formula & system & functional & remark & result \\
\hline
a-HfO$_{2}$ (6.7 OH/nm²) & reaction Hf(NMe2)4 → HfC8H24N4(H)* (in which the surface's O-H bond parts, with what it took from the surface in brackets; Hf(NMe2)4 = tetrakis(dimethylamido)hafnium) at a full inhibitor layer of (3-aminopropyl)triethoxysilane (bound by APTES + H* → SiC7H18NO2* + C2H6O; 1.7 per nm²), less one molecule per cell,, 1.19 nm² cell & ωB97M-V//r²SCAN+rVV10 & not checked against measurements; one patch of a glass that a learned potential made; the reference layer relaxed to a lower form & adsorbed-product state energy with respect to the isolated reactants -2.45 eV \\
hydroxylated α-cristobalite SiO$_{2}$(101) (4.9 single silanols/nm²) & reaction O-H* + HfCp(NMe2)3 → O-Hf(C5H5)(NMe2)2* + HNMe2 (HfCp(NMe2)3 = (cyclopentadienyl)tris(dimethylamido)hafnium), 1.63 nm² cell & rev-vdW-DF2//r²SCAN+rVV10 & not checked against measurements & adsorbed-product state energy with respect to the isolated reactants -1.97 eV; net reaction energy with reactants and products at infinite separation -1.38 eV; product desorption energy 0.59 eV \\
Si$_{0.5}$Ge$_{0.5}$(100) with Si–Ge dimers each carrying OH on the Si and H on the Ge, the OH alternating sides along the row & reaction Ge-H* + Ru(EtCp)2 → Ge-Ru(EtCp)* + EtCpH (Ru(EtCp)2 = bis(ethylcyclopentadienyl)ruthenium), 1.22 nm² cell & HSE06-D3(BJ)//r²SCAN+rVV10 & not checked against measurements; one random arrangement of the alloy & adsorbed-product state energy with respect to the isolated reactants -0.24 eV; net reaction energy with reactants and products at infinite separation 1.51 eV; product desorption energy 1.75 eV \\
amorphous MoO$_{3}$ with 4.1 × 10¹⁴ OH/cm² (model of Mo native oxide) & reaction O-H* + Ru(tmm)(CO)3 → O-Ru(CO)3(tmm·H)* (Ru(tmm)(CO)3 = tricarbonyl(trimethylenemethane)ruthenium) at a full inhibitor layer of pyridine (bound by pyridine → C5H4N* + H*; 2.0 per nm²), 1.46 nm² cell & HSE06-D3(BJ)//r²SCAN+rVV10 & not checked against measurements; a structure isn't fully relaxed; its electronic state is in doubt; one patch of a glass that a learned potential made & adsorbed-product state energy with respect to the isolated reactants -0.68 eV \\
pristine TiN(100) & reaction [C2H5S]* + Ru(tmm)(CO)3 → [C2H5S]Ru(tmm)(CO)2* + CO (Ru(tmm)(CO)3 = tricarbonyl(trimethylenemethane)ruthenium) at a full inhibitor layer of diethyl sulfide (bound by Et2S → C2H5S* + C2H5*; 2.2 per nm²), 1.78 nm² cell & r²SCAN+rVV10 & not checked against measurements; other bonds change too & adsorbed-product state energy with respect to the isolated reactants -0.21 eV \\
native cobalt oxide, modelled as wurtzite CoO(0001) with 5.7 bridging OH/nm² & reaction [C6H6N]* + Ru(EtCp)2 → EtCp* + [C6H6N]Ru(EtCp) (Ru(EtCp)2 = bis(ethylcyclopentadienyl)ruthenium) at a full inhibitor layer of aniline (bound by aniline + OH* → C6H6N* + H2O; 3.6 per nm²), less one molecule per cell,, 1.40 nm² cell & rev-vdW-DF2//r²SCAN+rVV10 & not checked against measurements; this method nearly closes the oxide's gap & net reaction energy with reactants and products at infinite separation 2.54 eV \\
bare W(110) surface & reaction [C3H2N2]H* + MoCl5 → [C3H2N2]MoCl4* + HCl at a full inhibitor layer of imidazole (bound by imidazole → C3H3N2* + ½ H2; 6.1 per nm²), 1.48 nm² cell & rev-vdW-DF2//r²SCAN+rVV10 & not checked against measurements & adsorbed-product state energy with respect to the isolated reactants -1.51 eV; net reaction energy with reactants and products at infinite separation -1.02 eV \\
amorphous Si3N4 with 4.3 NH2 and 4.3 NH per nm² & reaction [C2H4S2]H* + Ru(EtCp)2 → [C2H4S2]Ru(EtCp)* + EtCpH (Ru(EtCp)2 = bis(ethylcyclopentadienyl)ruthenium) at a full inhibitor layer of 1,2-ethanedithiol (bound by ethanedithiol + NH2* → C2H5S2* + NH3; 3.4 per nm²), less one molecule per cell,, 1.16 nm² cell & r²SCAN+rVV10 & not checked against measurements; its edge-sharing tetrahedra may be unusually reactive; one patch of a glass that a learned potential made; the reference layer relaxed to a lower form; the slab has a lower form & adsorbed-product state energy with respect to the isolated reactants -0.30 eV; net reaction energy with reactants and products at infinite separation 1.80 eV \\
Si(100) (2×1) reconstructed surface with every dimer atom capped by one H & reaction Si-H* + MoO2(acac)2 → Si-(MoO2(acac)2·H)* (MoO2(acac)2 = bis(acetylacetonato)dioxomolybdenum), 2.36 nm² cell & HSE06-D3(BJ)//r²SCAN+rVV10 & not checked against measurements; the path was followed in a higher electronic state & adsorbed-product state energy with respect to the isolated reactants -2.10 eV \\
bare Cu(111) surface & reaction Ru(tmm)(CO)3 → Ru(tmm)(CO)2* + CO* (Ru(tmm)(CO)3 = tricarbonyl(trimethylenemethane)ruthenium) at a full inhibitor layer of isopropanol (bound by iPrOH → C3H7O* + ½ H2; 3.4 per nm²), less one molecule per cell,, 1.48 nm² cell & rev-vdW-DF2//r²SCAN+rVV10 & not checked against measurements; the inhibitors move aside, over an unknown barrier & adsorbed-product state energy with respect to the isolated reactants -0.30 eV \\
a-Ta$_{2}$O$_{5}$ (4.7 OH/nm²) & reaction C2H5O* + H2 → EtOH + H* at a full inhibitor layer of ethanol (bound by EtOH + OH* → C2H5O* + H2O; 4.7 per nm²), 1.27 nm² cell & optB88-vdW//r²SCAN+rVV10 & r2SCAN+rVV10 missed its lab check on layers' densities and losses; one patch of a glass that a learned potential made; the slab has a lower form & adsorbed-product state energy with respect to the isolated reactants 1.19 eV; net reaction energy with reactants and products at infinite separation 1.99 eV; product desorption energy 0.81 eV \\
bare cubic TaN(100), distorted & reaction MoCl5 → MoCl4* + Cl*, 1.54 nm² cell & r²SCAN+rVV10 & not checked against measurements; a structure isn't fully relaxed; the ideal slab's distortion is peculiar to this cell & adsorbed-product state energy with respect to the isolated reactants -8.53 eV \\
amorphous WO3 with 4.1 OH per nm² (a model of tungsten's native oxide), carrying the product of Mo(PhEt)2 → Mo(PhEt)* + PhEt & reaction Mo(PhEt)* + H2 → MoH(PhEt·H)*, 1.46 nm² cell & r²SCAN+rVV10 & not checked against measurements; one patch of a glass that a learned potential made; the precursor's own reaction is doubtful & adsorbed-product state energy with respect to the isolated reactants 0.14 eV \\
a-Al$_{2}$O$_{3}$ (7.2 OH/nm²) & reaction C8H11O3Si* + H2 → C8H12O3Si + H* at a full inhibitor layer of trimethoxy(phenyl)silane (bound by SiPh(OMe)3 + H* → SiC8H11O2* + CH4O; 1.8 per nm²), 1.11 nm² cell & ωB97M-V//r²SCAN+rVV10 & r2SCAN+rVV10 missed its lab check on layers' densities and losses; one patch of a glass that a learned potential made; other bonds change too; the slab has a lower form & adsorbed-product state energy with respect to the isolated reactants 1.16 eV; net reaction energy with reactants and products at infinite separation 3.07 eV; product desorption energy 1.91 eV \\
bare Ru(10-10) surface & reaction HfCl4 → HfCl4* (between the inhibitors) at a full inhibitor layer of (dimethylamino)trimethylsilane (bound by SiMe3(NMe2) → SiC5H14N* + ½ H2; 2.2 per nm²), 0.92 nm² cell & rev-vdW-DF2//r²SCAN+rVV10 & not checked against measurements; its electronic state is in doubt; r2SCAN+rVV10's magnetism here may be an artefact & adsorbed-product state energy with respect to the isolated reactants -2.09 eV \\
hexagonal-phase La$_{2}$O$_{3}$(0001) hydroxylated to 10.0 OH groups/nm² & reaction O-H* + MoF6 → O-MoF5* + HF (with that O pulled off the surface in the product's settled form), 1.20 nm² cell & r²SCAN+rVV10 & not checked against measurements; the slab has a lower form; the surface has many forms, and lower ones may exist & net reaction energy with reactants and products at infinite separation -2.27 eV; ΔE$_{rxn}$ (separated reactants → separated products, surface annealed) -2.38 eV \\
bare Pt(111) surface & reaction C6H17N2Si* → CH2* + C5H15N2Si* at a full inhibitor layer of bis(dimethylamino)dimethylsilane (bound by SiMe2(NMe2)2 → SiC6H17N2* + ½ H2; 1.2 per nm²), 1.67 nm² cell & optB88-vdW//r²SCAN+rVV10 & r2SCAN+rVV10 missed its lab check on layers' densities and losses; the products may lie far above their lowest places & reaction energy with products adsorbed 0.12 eV \\
bare Rh(111) surface & reaction Hf(NMe2)4 → C8H23HfN4* + H* (by C-H scission; Hf(NMe2)4 = tetrakis(dimethylamido)hafnium), 0.99 nm² cell & RPBE//r²SCAN+rVV10 & not checked against measurements; its electronic state is in doubt; r2SCAN+rVV10's magnetism here may be an artefact & adsorbed-product state energy with respect to the isolated reactants 0.14 eV \\
bare TiSi$_{2}$(001) in the C54 phase & reaction C3H9Si* → CH3* + C2H6Si* at a full inhibitor layer of (dimethylamino)trimethylsilane (bound by SiMe3(NMe2) → SiC3H9* + C2H6N*; 1.3 per nm²), 1.57 nm² cell & r²SCAN+rVV10 & this method missed its lab check on layers' densities and losses; the products may lie far above their lowest places; the slab has a lower form & reaction energy with products adsorbed 0.66 eV \\
bare Co(0001) & reaction HfCp2Me2 → C12H15Hf* + H* (by C-H scission; HfCp2Me2 = bis(cyclopentadienyl)dimethylhafnium), 0.84 nm² cell & r²SCAN+rVV10 & not checked against measurements; other bonds change too & adsorbed-product state energy with respect to the isolated reactants -1.84 eV \\